Computed values

| Compound | Symmetry | Case | Functional | Remark | Result |
|---|---|---|---|---|---|
| ZrNbFe2P2 | Pmn21 | - | hybrid DFT (HSE06) | - | DOS within ~0.4 eV of EF 0.381 states/eV per atom; mixing energy relative to ZrFeP and NbFeP in the Pnma structure 6.539 meV/atom |
| Fe2MnSi | Fm-3m, #225 | Ag_Si, site fraction 1/8 | DFT-PBEsol | - | DOS within ~0.4 eV of EF 0.820 states/eV per atom; spin polarisation in the vicinity of the Fermi level 73.11 %; net spin magnetization integrated over the cell 21.07 μ_B; largest on-site spin moment 2.459 μ_B |
| rutile VO2 | P42/mnm | P substituting for O, 1 in 16 | DFT-PBEsol | - | DOS within ~0.4 eV of EF 0.443 states/eV per atom; spin polarisation in the vicinity of the Fermi level 65.31 %; net spin magnetization integrated over the cell 6.991 μ_B; largest on-site spin moment 1.018 μ_B |
| Pt2Ru3W3 | Pmmm, #47 | - | HSE12 | - | DOS within ~0.4 eV of EF 0.386 states/eV per atom |
| Ga7Ni5Sc | Imm2, #44 | - | DFT (LDA) | doubtful: the average over energy may be far from the value at the Fermi level itself, and can even change the other way | DOS within ~0.4 eV of EF 0.511 states/eV per atom |
| Hf6N7Ti | R-3m, #166 | Zr_Hf (site 1 of 3), 16.7% Zr-doped | DFT-PBEsol | - | DOS within ~0.4 eV of EF 0.318 states/eV per atom |
| Mo3N6TiZr2 | P312, #149 | V_Mo[0] (site 1 of 3), 36 atoms/cell | r2SCAN-L | - | DOS within ~0.4 eV of EF 0.337 states/eV per atom |
| CoNi5V2 | I4/mmm, #139 | - | DFT-PBEsol | - | DOS within ~0.4 eV of EF 1.161 states/eV per atom; spin polarisation in the vicinity of the Fermi level 26.55 %; Voigt–Reuss–Hill shear modulus 114.8 GPa; Hill Young's modulus EH 297.7 GPa; largest on-site spin moment 0.460 μ_B; mixing energy relative to VCo3 and VNi3 in the Pm-3m structure -18.02 meV/atom |
| NaO4Ti2 | Fd-3m, #227 | N_i[0], 28 atoms/cell | DFT (r2SCAN) | - | DOS within ~0.4 eV of EF 0.319 states/eV per atom |
| In5Sn6 | C2/m | - | DFT-PBEsol | - | DOS within ~0.4 eV of EF 0.493 states/eV per atom |
| barium iron niobate | P4/mmm, #123 | V_Fe[0], 40 atoms/cell | DFT-PBEsol | not the ground state | DOS within ~0.4 eV of EF 0.100 states/eV per atom; spin polarisation in the vicinity of the Fermi level -53.43 %; net spin magnetization integrated over the cell 9.994 μ_B; largest on-site spin moment 2.675 μ_B |
| anticotunnite magnesium silicide | - | Pb_Mg (12-fold site), site fraction 1/16 | DFT (r2SCAN) | - | DOS within ~0.4 eV of EF 0.197 states/eV per atom |